BaP$_2$O$_4$H$_4$ (Ccce); DFT-LDA; calculated widest gap near the Fermi level 4.666 eV; calculated gap between filled and empty levels 4.666 eV